We ran r2SCAN meta-GGA on metallic rhodium (Fm$\bar{3}$m) (stretched along [111] with all other stress components relaxed to a constant 4 GPa hydrostatic pressure, stress and strain in excess of their hydrostatic values) (remark: run without spin, though a magnetic state lies lower at the highest stress) and found that its strain enthalpy at 1% tensile strain is 2.1 meV per atom, its strain enthalpy at 2.5% tensile strain is 12.6 meV per atom, its strain enthalpy at 5% tensile strain is 47.3 meV per atom and its strain enthalpy at 7.5% tensile strain is 99.2 meV per atom. We ran RPBE on a single Sn adatom on Pt(100) (remark: the same calculation in r2SCAN+rVV10 missed its lab check on metal adatoms) and found that its E$_{ad}$, free-atom reference (negative for exothermic adsorption) is -5.100 eV.